Computed values

Crystal & Symmetry & Case & Theory & Result \\
\hline
ordered Ge1.5Si1.5N4 & Imm2 & biaxial ε_∥ = +1.5%, (100) plane & r²SCAN & lattice constant a 5.602 Å; lattice constant b 5.739 Å; lattice constant c 8.100 Å; density 5.282 g/cm³; mean distance to the nearest neighbour 1.869 Å; shortest distance from Si to its first shell of neighbours 1.795 Å \\
Mg2Cd4Se3Te3 & P3m1 & on the lattice of Mg2Zn4Se3Te3 & r²SCAN & hole mass (harmonic mean over directions) 0.352 m_e \\
Li-Mg compound Li4Mg & C2/m & - & PBE+D3(BJ) & density of states within about 0.2 eV of the Fermi level 0.501 states/eV per atom \\
vanadium tungsten oxide VWO5 & Pmn21 & - & HSE03 & magnetic moment 0.14 μB per atom \\